{"compound": "(11-20) trigonal In2GaAs2Sb surface", "space_group": "P3m1", "system": "8.6 Å thick film", "method": "PET-OMat-S (machine-learned potential)", "surface formation energy [J/m^2]": 0.33}
{"compound": "rhombohedral TaTe2", "space_group": "R-3m", "system": "ultrathin sheet, 2-layer-thick film", "method": "r2SCAN+rVV10", "workfunction [eV]": 4.56}
{"compound": "FeCo2Ni2", "system": "(100) film, about 11 Å thick (on the ordered crystal's own axes), with Pt for the outermost Co", "method": "DFT (r2SCAN)", "workfunction [eV]": 5.21}
{"compound": "trigonal B6N3AsP2", "space_group": "P31m", "method": "DFT (LDA)", "computed direct band gap [eV]": 0.289}
{"compound": "trigonal ordered Si0.5Ge0.5", "space_group": "P3m1", "system": "Sb-on-Si substitution (Sb_Si), substituted fraction x = 1/18", "method": "PET-OMat-S (machine-learned potential)", "substitution energy [eV]": 0.61}
{"compound": "(100) monoclinic ordered NiGe0.5Si0.5 surface", "space_group": "P21", "system": "4.5 Å thick film", "method": "RPBE", "remark": "doubtful: it includes the strain energy of another functional's geometry", "surface formation energy [J/m^2]": 0.47}
{"compound": "α-Ta2C", "space_group": "P-3m1", "system": "vanadium-on-Ta substitution, substituted fraction x = 1/18", "method": "DFT (PBEsol)", "substitution energy [eV]": 0.49}
{"compound": "(110) tetragonal SnO2 surface", "space_group": "I-42d", "system": "10.3 Å thick film", "method": "DFT (PBE)", "surface formation energy [J/m^2]": 0.44}
{"compound": "(100) tetragonal SnSi2Ge3 surface", "space_group": "I-4m2", "system": "slab thickness 4.1 Å, H-passivated", "method": "PET-MAD-S 1.6 (machine-learned potential)", "E_surf with the bulk solid and H2 molecules as reference states [J/m^2]": 0.354}
{"compound": "monoclinic Sc2AlIn3N6", "space_group": "C2/m", "method": "DFT (LDA)", "remark": "doubtful", "electron effective mass [m₀]": 0.57}
{"compound": "orthorhombic FeCoB2", "space_group": "Pmn21", "system": "Al-on-Fe substitution (Al_Fe), 12.5% Al doping", "method": "DFT (PBE)", "electronic density of states near the Fermi level (within about 0.4 eV) [states/eV per atom]": 0.554, "spin polarization P close to the Fermi level [%]": -24.07, "total spin magnetic moment of the cell [μ_B]": 3.093, "largest atomic spin magnetic moment [μ_B]": 1.082}
{"compound": "SnPb3Se4", "space_group": "Pm-3m", "method": "AM05", "mean atomic volume [Å^3/atom]": 28.2}
{"compound": "(11-20) rhombohedral BePdF6 surface", "space_group": "R-3", "system": "9.6 Å thick film", "method": "DFT (LDA)", "remark": "doubtful: the gap is so narrow that the bands may be crossed or inverted", "computed direct band gap [eV]": 0.127}
{"compound": "(100) tetragonal YOCl surface", "system": "7.8 Å thick film", "method": "DFT (PBE)", "VBM depth below vacuum [eV]": 6.19}
{"compound": "(110) tetragonal NbMoCr2N2 surface", "space_group": "P4mm", "system": "8.5 Å thick film", "method": "DFT (PBEsol)", "remark": "doubtful", "electronic density of states near the Fermi level (within about 0.2 eV) [states/eV per atom]": 0.698}
{"compound": "(110) rock-salt PbSe surface", "system": "4.4 Å thick film", "method": "DFT (PBE)", "E_vac − E_CBM [eV]": 3.26, "experiment": "PbSe (Fm-3m): electron affinity = 4.2 eV"}